Simulation summary

We ran DFT (r2SCAN) on substitutional aluminum on the gallium site in Bi4GaIn3 [P-43m] (sublattice concentration 1/4) and found that its near-Fermi-level density of states (DOS, window half-width ≈ 0.4 eV) is 0.384 states/eV per atom.